r2SCAN+rVV10 gives the band of the bend of OH bonded to two Zn (mixed with the bend of OH bonded to Ga; bend of OH bonded to Al and In; the higher in wavenumber of 2 such; one mode per cell) at the reacting site before the step O-H* + O-AlCl2* → (O)2AlCl* + HCl (earlier: AlCl3 monomer binds at O-H and loses Cl as HCl) on amorphous InGaZnO₄ surface with 6.9 OH groups per nm² (cell covering 1.2 square nanometres) (remark: one small patch, and a learned potential made the glass; other bonds also changed, which the equation doesn't show) a share of the named motion in the band of 41 %.

r2SCAN+rVV10 gives the band of the twist of CH2 bonded to C and N (mixed with the rock of CH3 bonded to C; 4 modes per cell) at the reacting site after the step Hf(NEtMe)4 → Hf(NEtMe)3* + NEtMe* on bare Ge(100), with buckled dimers (p(2×2)) (1.3 nm² cell) (remark: the product may have lower forms) a share of the named motion in the band of 71 %.

r2SCAN+rVV10 predicts that the band of the rock of CH3 bonded to Si (mixed with the antisymmetric Si-C stretch of CH3 bonded to Si; motion of the slab's own bonds; the 3rd highest in wavenumber of 3 such; 2 modes per cell) at the reacting site before the step O-SiMe3* + SiH(NMe2)3 → O-SiH(NMe2)2* + SiMe3(NMe2) (earlier: SiMe3(NMe2) binds at O-H and loses NMe2 as HNMe2) on α-cristobalite SiO2(101) with 4.9 single silanols per nm² (1.6 nm² cell) (remark: less sure, as it couples to atoms that were held) has a share of the named motion in the band of 51 %.

r2SCAN+rVV10 predicts that the band of the rock of GeH2 bonded to Ge (mixed with the wag of H bonded to Ge and Si; rock of GeH2 bonded to two Ge; one mode per cell) at the reacting site after the step Ge2H6(g) → Ge2H5* + H* (at the two atoms of one dimer (bare Ge and bare Ge)) on adsorbate-free Si(001)-(2x1) (cell covering 2.4 square nanometres) (remark: the product may have lower forms) has a share of the named motion in the band of 33 %.

r2SCAN+rVV10 predicts that the band of the rock of CH3 bonded to C (the 2nd highest in wavenumber of 3 such; one mode per cell) at the reacting site after the step AlMe2(OiPr) → AlMe(OiPr)* + Me* on Mo(110) with no preadsorbed species (cell covering 1.1 square nanometres) (remark: the product may have lower forms) has a share of the named motion in the band of 80 %.

r2SCAN+rVV10 predicts that the band of the rock of CH3 bonded to C (mixed with the twist of CH2 bonded to C and Zn; the highest in wavenumber of 4 such; one mode per cell) at the reacting site after the step ZnEt2 → ZnEt* + Et* on Ru(0001) with no preadsorbed species (cell covering 1.0 square nanometres) (remark: the product may have lower forms) has a share of the named motion in the band of 46 %.

r2SCAN+rVV10 gives the band of the Si-N stretch of NH bonded to two Si (mixed with the rock of NH2 bonded to Si; bend of NH bonded to two Si; one mode per cell) on amorphous Si3N4 with 4.3 NH2 and 4.3 NH per nm² (1.2 nm² cell) (remark: one small patch, and a learned potential made the glass; less sure, as it couples to atoms that were held) a share of the named motion in the band of 35 %.

r2SCAN+rVV10 gives the band of the Mg-N stretch of N bonded to two C and Mg (mixed with the skeletal bend at N bonded to two C and Mg; motion of the slab's own bonds; one mode per cell) at the reacting site after the step SiMe3(NMe2) → SiMe3* + NMe2* on pristine MgO(100) (cell covering 1.4 square nanometres) (remark: the product may have lower forms; less sure, as it couples to atoms that were held) a share of the named motion in the band of 31 %.

r2SCAN+rVV10 gives the band of the Al-N stretch of N bonded to Al and two C (mixed with the motion of the slab's own bonds; one mode per cell) at the reacting site after the step SiMe3(NMe2) → SiMe3* + NMe2* on bare α-Al2O3(0001) (1.4 nm² cell) (remark: other bonds also changed, which the equation doesn't show; the product may have lower forms) a share of the named motion in the band of 45 %.

r2SCAN+rVV10 predicts that the band of the antisymmetric Hf-O stretch of OH bonded to two Hf (mixed with the bend of OH bonded to two Hf; one mode per cell) at the reacting site after the step O-H* + (O)2HfCl2* → (O)3HfCl* + HCl (earlier: HfCl4 binds at O-H and loses Cl as HCl, then the grafted group loses Cl as HCl to another O-H; one surface proton had also moved) on hydroxylated monoclinic HfO₂(001) (bridging OH density 7.6 nm⁻²) (cell covering 1.1 square nanometres) (remark: the product may have lower forms; less sure, as it couples to atoms that were held) has a share of the named motion in the band of 42 %.

r2SCAN+rVV10 predicts that the band of the skeletal bend at N bonded to two C and two Zr (mixed with the antisymmetric Zr-N stretch of N bonded to two C and two Zr; skeletal bend at Zr bonded to N and six O; the lower in wavenumber of 2 such; one mode per cell) at the reacting site after the step SiMe3(NMe2) → SiMe3* + NMe2* on adsorbate-free (1̄11) face of monoclinic-phase ZrO₂ (cell covering 1.3 square nanometres) (remark: the product may have lower forms; less sure, as it couples to atoms that were held) has a share of the named motion in the band of 35 %.

r2SCAN+rVV10 gives the band of the symmetric La-O stretch of OH bonded to Hf and two La (one mode per cell) at the reacting site after the step O-H* + O-HfCl3* → (O)2HfCl2* + HCl (earlier: HfCl4 binds at O-H and loses Cl as HCl) on hydroxylated h-La₂O₃(0001) (10.0 OH nm⁻²) (cell covering 1.2 square nanometres) (remark: one of several forms of this termination; the product may have lower forms; less sure, as it couples to atoms that were held) a share of the named motion in the band of 33 %.